DFT results

We ran r²SCAN on the (310) surface plane of PrOs4B4 (P4_2/n, tetragonal) and found that its WF is 4.49 eV.
We ran r2SCAN+rVV10 on Ga3Se2S (C2/m) and found that its bulk elastic modulus is 30 GPa.
We ran r²SCAN on the (001) surface of Ti5MoGa2H2 (P4/mmm) and found that its specific surface energy is 2.09 J/m^2.
When HfWRe2N6 (Cmcm, orthorhombic) is calculated with r²SCAN, the mean atomic volume is 11.3 Å3/atom.
When YScTe2Se2 (P2_1, monoclinic) (temperature: 300) is calculated with Boltzmann equation in r2SCAN, the Tr(κ_L)/3 at 300 K from DFT (r2SCAN) and the Boltzmann transport equation is 0.79 W/m·K, the lattice thermal conductivity along the least conductive direction at 300 K (BTE, r2SCAN) is 0.56 W/m·K, the max/min LTC anisotropy at 300 K (DFT-r2SCAN + BTE) is 1.83, the mean phonon Γ/ω at 300 K (r2SCAN BTE) is 5.00 % and the proportion of κ_L due to wave-like phonon tunnelling at 300 K (Boltzmann equation, r2SCAN) is 21.24 %.
When BONH2 (P2_1, monoclinic) is calculated with HSE06+D3, the theoretical bandgap is 6.18 eV.
We ran r²SCAN on Fe5AlS8 (F-43m, cubic) and found that its minimum optical phonon frequency at q = 0 is 102 cm-1 and its maximum phonon frequency ω_max at the Gamma point (no NAC) is 426 cm-1.
We ran GGA-PBEsol on the (210) surface plane of Mg2RhAg (Fm-3m, cubic) and found that its WF is 3.93 eV.
We ran r2SCAN+DMFT at 600 K with J = 1.1 eV and a fixed double counting on SrMn2GaAs3 (R3m, rhombohedral) (j: 1.1, double counting: fixed, bands: r2scan, kelvin: 600) (remark: with mostly assumed scattering) and found that its κ_e(600 K) from paramagnetic DMFT is 1.6 W/m·K.
When KLaCd2Te2S2 (R-3m, rhombohedral) is calculated with r2SCAN+rVV10, the mean atomic volume is 32.0 Å3/atom.
When LaRh2Be3 (P6/mmm, hexagonal) is calculated with LDA, the mean atomic volume is 13.9 Å3/atom.
We ran optB86b-vdW on hP6-WB2 and found that its magnetic moment per atom is 0.00 μB/atom.
When SnP2O7 (P2_1/c, monoclinic) is calculated with HSE, the theoretical minimum direct band gap is 6.25 eV, the crystal density is 3.65 g/cc and the formation energy with respect to competing phases is -90 meV atom⁻¹.
When the (001) surface plane of Y2Si3O3N4 (P-42_1m, tetragonal) is calculated with r²SCAN (remark: may be polar), the specific surface energy is 3.15 J/m^2.
When Hf5TiN5 (C2/m, monoclinic) is calculated with isotropic Eliashberg theory in r2SCAN, the superconducting critical temperature T_c from the isotropic Eliashberg equations is 4.9 K.
We ran Boltzmann equation in the hybrid HSE06 on Cu3GeTa2NbO11 (C2/c, monoclinic) (temperature: 300) and found that its orientationally averaged κ_ph at T = 300 K from the BTE with HSE06 force constants is 2.25 W/m·K, its mean relative phonon linewidth at 300 K (HSE06) is 4.3 % and its off-diagonal share of the phonon thermal conductivity at 300 K calculated with HSE06 is 31 %.